Q: What does PET-OMAD-S (machine-learned potential) give for Pb4SSe2Te (C2/m, monoclinic)?
A: The formation energy per atom is -0.5 eV atom⁻¹.